Computed values

Task: estimate the HISS result for an O vacancy near the interface of orthorhombic HfO2(100) on amorphous SiO2 (4.4 Å into the amorphous SiO2 from interface 1, at a site bonded to 2 Si) (remark: one site in one model; a metastable level in HSE06; not converged with the cell's size; the same calculation in HSE06 missed its lab check).
Answer: transition level above valence band of orthorhombic HfO2 (+2/+1) 4.93 eV